Computed values

Formula	Space group	Functional	ωp [eV]	Square root of the mean-square Fermi velocity [×10⁵ m/s]	Product of resistivity and mean free path [×10⁻¹⁶ Ω m²]	Minimum plasma energy ħω_p [eV]	ħω_p (max) [eV]	Product of bulk resistivity and mean free path (ρ0λ) along the optimal axis [×10⁻¹⁶ Ω m²]
orthorhombic Ca3 Cu1 Mg2	Cmcm	r2SCAN	3.72	4.87	18.5	3.34	3.95	16.1